Computed values

Within DFT-HSE06, the (010) surface of brannerite-type CuV2O6 [C2/m] (ending in CuV2O6 over CuV2O6, from the bulk band edges) is found to have an E_vac − E_CBM of 4.93 eV. Within r2SCAN+rVV10, the (100) surface of CdZnSe2 [Pnma] (ending in CdSe over Zn, from the bulk band edges) is found to have an E_vac − E_CBM of 4.99 eV. The (102) surface of NH4AlF4 [P42/mbc] (ending in half a plane of F over HF2, half a plane of F and 3 H, from the bulk band edges) was studied in r2SCAN+rVV10, where its E_vac − E_CBM equals 1.42 eV. Within DFT-HSE06, the (110) surface of CdBeTe2 [I-42d] (ending in Te over CdBe, from the bulk band edges) is found to have an E_vac − E_CBM of 2.96 eV. The (105) surface of Mg₅Se₄S [Immm, orthorhombic] (Mg₅Se₄S termination above Mg₅Se₄S, from the bulk band edges) was studied in DFT-HSE06, where its E_vac − E_CBM equals 2.77 eV. The (001) surface of MgZn₃S₄ [Pm, monoclinic] (ZnS termination above ZnS and ZnS, from the bulk band edges) was studied in DFT-HSE06, where its E_vac − E_CBM equals 3.45 eV. The (0001) surface of rhombohedral barium bismuthate [R3̄, rhombohedral] (a half-occupied layer of Bi termination above BaO₃, from the bulk band edges) was studied in DFT-HSE06, where its E_vac − E_CBM equals 2.92 eV. The (110) surface of defect chalcopyrite zinc gallium selenide [I4̄, tetragonal] (a half-occupied layer of GaSe₂ termination above Se, from the bulk band edges) was studied in DFT-HSE06, where its E_vac − E_CBM equals 4.29 eV.